{"formula": "ordered FeSn₀.₅Ge₀.₅", "sg": "P6/mmm, No. 191", "xc": "DFT-r2SCAN", "density [g/cm³]": 7.68, "energy above competing phases [meV/atom]": 99, "cohesive energy [eV/atom]": 4.07, "states at Fermi level [per eV per atom]": 0.45}
{"formula": "MnSi", "sg": "P4/mmm, No. 123", "xc": "DFT-r2SCAN", "density [g/cm³]": 6.20, "cohesive energy [eV/atom]": 4.11, "states at Fermi level [per eV per atom]": 0.511, "measured": "MnSi (cubic, P213): density 5.98 g/cm³"}
{"formula": "BaMn₃NiAs₃", "sg": "P4/nmm, No. 129", "xc": "DFT-r2SCAN", "density [g/cm³]": 6.01, "energy above competing phases [meV/atom]": 71, "cohesive energy [eV/atom]": 3.83, "states at Fermi level [per eV per atom]": 0.31}
{"formula": "Ni₂Pd₃", "sg": "P4/nmm, No. 129", "xc": "DFT-r2SCAN", "density [g/cm³]": 10.89, "energy above competing phases [meV/atom]": 11, "cohesive energy [eV/atom]": 4.33, "states at Fermi level [per eV per atom]": 0.76}
{"formula": "ReSeS", "sg": "F4̄3m, No. 216", "xc": "r2SCAN+rVV10", "density [g/cm³]": 8.79, "cohesive energy [eV/atom]": 5.00}
{"formula": "InGa₂AlO₆", "sg": "Pna2₁, No. 33", "xc": "DFT-r2SCAN", "density [g/cm³]": 5.80, "energy above competing phases [meV/atom]": 32, "cohesive energy [eV/atom]": 5.17}
{"formula": "MgS", "sg": "I4/mcm, No. 140", "xc": "DFT-r2SCAN", "density [g/cm³]": 1.98, "energy above competing phases [meV/atom]": 110, "cohesive energy [eV/atom]": 3.90, "measured": "MgS (Fm-3m): density 2.68 g/cm³ (pycnometry), cohesive energy 739 kJ/mol (heats of formation)"}
{"formula": "Bi₂I", "sg": "Cmcm, No. 63", "xc": "r2SCAN+rVV10", "density [g/cm³]": 7.79, "cohesive energy [eV/atom]": 2.37, "states at Fermi level [per eV per atom]": 0.153}